When SrLaBi (I4/mmm) is calculated with r2SCAN+rVV10, the free-carrier plasma frequency is 3.07 eV, the rms electron group velocity at E$_{F}$ is 4.42 ×10⁵ m/s, the resistivity–mean free path product (ρλ) is 25.1 ×10⁻¹⁶ Ω m², the lowest free-carrier plasma energy is 0.72 eV, the ħω_p (max) is 3.72 eV and the resistivity–mean free path product along the best axis is 17.1 ×10⁻¹⁶ Ω m².

When C22H32CoN2O10 (P1) is calculated with r2SCAN+rVV10 shifted to the HSE06 gap, the optical absorption edge at 1 μm⁻¹ (direct transitions only) is 5.69 eV, the calculated absorption onset energy minus bandgap is 1.54 eV, the optical absorption edge at 10 μm⁻¹ (direct transitions only) is 6.10 eV, the direct optical absorption coefficient α at λ = 589 nm is 0.00 per μm and the ideal solar cell efficiency for a 0.5 μm thick absorber with direct absorption only is 0.0 %.

We ran r2SCAN meta-GGA on Al2 In2 Rh1 Sr1 (Pmma) and found that its product of resistivity and electron mean free path along the least favourable axis is 44.2 ×10⁻¹⁶ Ω m².

We ran r2SCAN+rVV10 on BaCuBr$_{3}$ (P2$_{1}$/c) and found that its valence-band hole effective mass at an angle of 7° to c is 13 m_e, its hole eff. mass (b direction) is 15 m_e and its hole effective mass at 7° from the a* axis is 26 m_e.

When KAgMnBr$_{4}$ (P2$_{1}$/m) is calculated with r2SCAN+U+rVV10, the electric field gradient (EFG) V$_{zz}$ at manganese nuclei is 2.58 ×10²¹ V/m², the asymmetry parameter of the electric field gradient at Mn is 0.76, the magnitude of e²qQ/h at the Mn site is 20.6 MHz and the highest NQR transition frequency for Mn is 5.67 MHz.

When PuCBr (C2/m) is calculated with r2SCAN+rVV10, the electronic density of states at the Fermi level N(E$_{F}$) is 0.15 per eV per atom.

When V$_{5}$Mo$_{4}$Rh (P4/mmm) is calculated with r2SCAN meta-GGA, the interband part of Im ε(ω) at a photon energy of 0.5 eV is 150, the interband part of Im ε(ω) at a photon energy of 0.75 eV is 85, the interband part of Im ε(ω) at a photon energy of 1 eV is 69, the interband part of Im ε(ω) at a photon energy of 1.25 eV is 51, the interband part of Im ε(ω) at a photon energy of 1.5 eV is 39 and the interband part of Im ε(ω) at a photon energy of 2 eV is 27.

When Au$_{2}$SnAs (R$\bar{3}$m) is calculated with r2SCAN meta-GGA, the unscreened plasma energy of the conduction electrons is 7.69 eV, the minimum principal-axis bare plasma energy ħω_p,min is 6.78 eV, the first (lowest) plasmon energy is 10.27 eV, the plasmonic figure of merit −ε′/ε″ at 633 nm is 1.2, the solar absorptance of an opaque sample is 19 % and the visible light transmission (VLT) through a 10 nm film is 16 %.

When Sc$_{6}$Rh$_{5}$Ge (Immm) is calculated with r2SCAN meta-GGA, the C11 is 204 GPa, the C12 is 111 GPa, the C13 is 99.3 GPa, the C22 is 202 GPa, the C23 is 102 GPa and the C33 is 207 GPa.

When YP$_{5}$ (P2$_{1}$/m) is calculated with r2SCAN meta-GGA, the shear elastic modulus is 46.2 GPa, the Young's modulus (Y) is 114 GPa, the Poisson ratio (ν) is 0.23, the density is 3.30 g/cc, the incompressibility K is 67.5 GPa and the universal anisotropy factor A$_{U}$ is 0.40.

When Y3Mg3PdAg2 (P-62m) is calculated with r2SCAN meta-GGA, the spectral reflectance R(λ) at 450 nm is 48 %, the spectral reflectance R(λ) at 550 nm is 66 %, the spectral reflectance R(λ) at 633 nm is 67 % and the spectral reflectance R(λ) at 650 nm is 67 %.

When Ba$_{5}$SrIn$_{6}$ (Immm) is calculated with r2SCAN meta-GGA, the formation energy from the elements is -0.54 eV/atom.

When C$_{10}$H$_{18}$N$_{2}$O$_{8}$Zn (P2$_{1}$/c) is calculated with r2SCAN+rVV10, the effective mass of electrons is 29.00 m_e.

We ran r2SCAN+U+rVV10 on Cs$_{3}$Mn$_{2}$Br$_{8}$ (R$\bar{3}$m) and found that its electric field gradient (EFG) V$_{zz}$ at manganese nuclei is -2.69 ×10²¹ V/m², its asymmetry parameter of the electric field gradient at Mn is 0.00, its magnitude of e²qQ/h at the Mn site is 21.5 MHz and its highest NQR transition frequency for Mn is 6.44 MHz.

When Pt$_{7}$Ge$_{2}$Sb (I4/mmm) is calculated with r2SCAN meta-GGA, the interband part of Im ε(ω) at a photon energy of 3 eV is 16 and the interband part of Im ε(ω) at a photon energy of 5 eV is 7.8.

When HgVTeO$_{6}$ (C2/c) is calculated with r2SCAN shifted to the HSE06 gap, the long-wavelength index of refraction is 2.07, the ε$_{inf}$ is 4.31, the real part of the complex refractive index at 589 nm is 2.14, the optical anisotropy Δn in the long-wavelength limit is 0.205, the birefringence at 589 nm is 0.247 and the Abbe coefficient is 19.